Formula  Symmetry  System  Theory  Result
antiperovskite AlLa3N(100)  Pm-3m, #221  terminated by La2N over LaAl  r2SCAN+rVV10  work function Φ 2.79 eV
ordered Mg0.5Zn0.5Te(102)  I-42d, #122  terminated by Te over Mg2Zn2Te2  r2SCAN+rVV10  average surface stress (fxx + fyy)/2 (positive in tension) 0.3 N/m